DFT results

orthorhombic Mg₂TeS (Cmmm); hybrid DFT (HSE06); atomic volume: 28.9 Å3/atom
orthorhombic Mo₂W₃GeSi₉ (Fmm2); HSE12s; N(E) within ~0.4 eV of E_F: 0.069 states/eV per atom
Pd₅V₄, (001) thin film, about 7 Å thick; hybrid DFT (HSE06); N(E) within ~0.2 eV of E_F: 0.544 states/eV per atom
hexagonal Pd₃Co₇ (P6̄m2); AM05; N(E) within ~0.4 eV of E_F: 1.092 states/eV per atom; spin polarisation near the Fermi level: -65.91 %; largest atomic spin magnetic moment: 1.881 μB